Calculated properties

formula & symmetry & system & theory & remark & result \\
\hline
4H-SiC & - & Nᵢ, polytype 4H, total charge Q = 0, local symmetry Cs & r2SCAN & - & bond length r(N–C) in the defect centre 1.378 Å; total spin magnetic moment 1 Bohr magnetons \\
an adlayer of SiF on Si-terminated Mo5Si3(110) & - & 1.01 nm² cell & rev-vdW-DF2 & not checked against measurements & ΔEf per adsorbate at θ = 1.0 nm⁻² (ref. HF(g), SiH₄(g), H₂(g)) -1.66 eV; ΔEf per adsorbate at θ = 4.0 nm⁻² (ref. HF(g), SiH₄(g), H₂(g)) -1.59 eV; ΔEf per adsorbate at θ = 8.0 nm⁻² (ref. HF(g), SiH₄(g), H₂(g)) -1.50 eV; ΔEf per adsorbate at θ = 9.9 nm⁻² (ref. HF(g), SiH₄(g), H₂(g)) -1.40 eV; ΔEf per adsorbate at θ = 11.9 nm⁻² (ref. HF(g), SiH₄(g), H₂(g)) -1.22 eV \\
pristine Mo(110) & - & band of the rock of NH2 bonded to two Mo (one mode per cell) at the reacting site after the step NH3 → NH2* + H* (NH3 dissociates at a bond to H), in-plane cell area of 1.1 nm² & PBEsol & such values missed their lab check in r2SCAN+rVV10; the product may have lower forms & ν̃_harm 596 1/cm \\
hexagonal GaN (P63mc) in which Mg substitutes for 1.39% of the Ga (dopant concentration 6.1×10²⁰ cm⁻³) & - & regularly spaced neutral dopants, constrained to the pristine r2SCAN cell, no SO coupling & r2SCAN & not checked against measurements & number of free holes contributed by each dopant atom 1 \\
single Mg atom on unsupported graphene with a six-carbon hole (one ring) functionalized with H, one per rim atom on all 6 rim atoms & - & adsorption site, 72-atom periodic sheet & r2SCAN+rVV10 & - & work function on the adatom side of the sheet 4.16 eV \\
layered hexagonal (held flat) AlN with O on 6.25% of the anion sites and compensating vacancies on 2.08% of the cation sites & - & stress-free, Al47N45O3 cell & PBEsol & not checked against measurements & energy above the wurtzite phase 166.6 meV per formula unit \\
Ag & #225 & vanadium on a silver site at a coherent twin boundary (CTB) on (111) & r2SCAN & this method missed its lab check & change in fault energy per 1% of sites, estimated for a dilute random solid solution 0.7 mJ/m² \\
loss of OAc from Co(OAc)₂ to give Co(OAc) in the gas phase & - & - & r2SCAN-D4//ωB97X-D3(BJ) & not checked against measurements & BDE at 0 K 4.59 eV \\